InGaZnO4 (amorphous, low density, 5.53 g/cm³), Zn atom (bonded to 4 O; 3.84 Å from the defect) at an O vacancy holding two H (charge +2; as one H on metal and a hydroxyl; the missing O was bonded to 1 In and 2 Ga; nearest metals Ga at 1.7 Å, In at 2.2 Å, Ga at 2.5 Å, Zn at 3.0 Å and Ga at 3.5 Å) | DFT-r2SCAN (remark: such values missed their lab check; a learned potential made the glass) | electric quadrupole interaction constant C_Q(⁶⁷Zn) 26.9 MHz | η_Q 0.06